Calculations on an In atom (bonded to 5 O at 2.04 to 2.21 Å) in low-density non-crystalline InGaZnO4 (mass density 5.53 g/cm³) (undefected host, quenched structure no. 8) with r2SCAN (remark: such values missed their lab check, which had only other elements; a learned potential made the glass; the sign means little, as η is near 1) yield a ¹¹⁵In NQCC (C_Q) of -227 MHz and an EFG tensor asymmetry of 0.92.